Computed values

isolated slab with 3 metal-atom layers built from bulk P42/nmc ZrO$_{2}$ in the (101) orientation, indexing cell: 3.6 × 3.6 × 5.2 Å, surface substitution: O → 2 F, count on each face: 4 per 45 Å² cell | r2SCAN+rVV10 (remark: not checked against measurements; it may have no barrier to the lower form; only metastable) | interlayer relaxation between cation layers 1 and 2 relative to the bulk (numbered from the surface, averaged over both faces): 0.7 %
free-standing (100) slab of polar orthorhombic (Pca21) HfO$_{2}$ with 4 cation layers, bulk P ∥ c, clean slab | r2SCAN+rVV10 (remark: this method missed its lab check) | interlayer relaxation between cation layers 1 and 2 relative to the bulk (numbered from the surface, averaged over both faces): 1.9 % | interlayer relaxation between cation layers 2 and 3 relative to the bulk (numbered from the surface, averaged over both faces): 2.1 %